Compound  Space group  Method  Remark  ΔE$_{mix}$ vs. C2/m InTaO$_{4}$ and C2/m FeTaO$_{4}$ [meV atom⁻¹]
InFeTa2O8  Cm  WC  doubtful: it includes the strain energy of another functional's geometry  12.17